1. O vacancy with added 2 H near the interface of SiO2 on Si0.75Ge0.25(110) strained to Si, d_int = 0.3 Å (in a-SiO2, from interface #1): HISS (remark: one site in one model; shallow levels aren't counted) charge state stable throughout the band gap of Si0.75Ge0.25 0.00 e